Computed values

Zr2InC in No. 166 by LDA (VWN) => density of states within about 0.2 eV of the Fermi energy 0.306 states/eV per atom, average Fermi velocity 5.174 10⁵ m/s
BaIrNiAs2 in No. 119 by r2SCAN meta-GGA => cell length a 4.053 angstrom, c-axis lattice parameter 12.74 angstrom, mass density 8.538 g/cm^3, average distance from each atom to its closest neighbor 2.614 angstrom